Calculated properties

near-interface V_O, SiO2 on Si-strained Si0.75Ge0.25(110), d_int = 0.3 Å (in a-SiO2, from interface #1) | r²SCAN (remark: one site in one model; shallow levels aren't counted) | charge state stable throughout the band gap of Si0.75Ge0.25 0.00 e
In on Si's site near the interface of pseudomorphic Si0.75Ge0.25 on Si(001), Si0.75Ge0.25 side of interface 1, depth 2.1 Å, 4 Si first neighbours | TASK (remark: one site in one model; shallow levels aren't counted) | charge state stable throughout the band gap of Si0.75Ge0.25 -1 e